DFT results

DFT-PBEsol run on CuAuSn, (001) film, about 13 Å thick, with In for the outermost Sn finished: density of electronic states g(E) within roughly 0.2 eV on either side of the Fermi level = 0.405 states/eV per atom
DFT-PBEsol run on TiRhCoAl(110) (space group P4mm), film thickness 4.2 Å finished: density of electronic states g(E) within roughly 0.2 eV on either side of the Fermi level = 0.734 states/eV per atom
DFT (LDA) run on NbSnS4 (space group P2/m), sheet, 1-layer slab finished: density of electronic states g(E) within roughly 0.2 eV on either side of the Fermi level = 0.448 states/eV per atom
DFT-PBEsol run on CoNiAl5 (space group Cm) finished: density of electronic states g(E) within roughly 0.2 eV on either side of the Fermi level = 0.521 states/eV per atom
DFT-PBE run on Rh2Cu (space group I4/mcm), (101) surface, 3.7 Å film finished: density of electronic states g(E) within roughly 0.2 eV on either side of the Fermi level = 1.616 states/eV per atom, maximum local spin moment = 0.001 Bohr magnetons
DFT (r2SCAN) run on WMoN2 (space group Imm2) finished: density of electronic states g(E) within roughly 0.2 eV on either side of the Fermi level = 0.514 states/eV per atom, mean Fermi velocity ⟨v_F⟩ = 5.949 10⁵ m/s
DFT-PBE run on MnP-type PtGe finished: density of electronic states g(E) within roughly 0.2 eV on either side of the Fermi level = 0.260 states/eV per atom
RPBE run on Ti7C2N5(100) (space group C2/m), film thickness 9.4 Å finished: density of electronic states g(E) within roughly 0.2 eV on either side of the Fermi level = 0.351 states/eV per atom
DFT (r2SCAN) run on HfZr2N3(110) (space group I4/mmm), film thickness 9.2 Å finished: density of electronic states g(E) within roughly 0.2 eV on either side of the Fermi level = 0.380 states/eV per atom
DFT-PBE run on Si2C(010) (space group C2221), film thickness 11.0 Å (remark: doubtful: the cells may differ in a second way, such as a distortion that only some of them made, so their differences needn't come from the stated change) finished: density of electronic states g(E) within roughly 0.2 eV on either side of the Fermi level = 0.230 states/eV per atom
DFT (LDA) run on CdI2-type PtSe2, sheet, 4L (remark: doubtful) finished: density of electronic states g(E) within roughly 0.2 eV on either side of the Fermi level = 0.204 states/eV per atom
DFT-PBEsol run on CuZnO2 (space group P3m1) finished: density of electronic states g(E) within roughly 0.2 eV on either side of the Fermi level = 0.659 states/eV per atom, mean Fermi velocity ⟨v_F⟩ = 2.166 10⁵ m/s, Voigt–Reuss–Hill shear modulus = 30.65 GPa, Hill-averaged Young's modulus = 85.96 GPa, C11 = 193.6 GPa, C12 = 131.6 GPa